{"compound": "rhombohedral ordered Ga0.8Al0.2P0.4Sb0.6", "space_group": "R3m", "system": "Cd replacing Ga (site 3 of 4), 1 out of 16", "method": "optB86b-vdW", "remark": "doubtful: it includes the strain energy of another functional's geometry", "ΔE_sub [eV]": 0.3}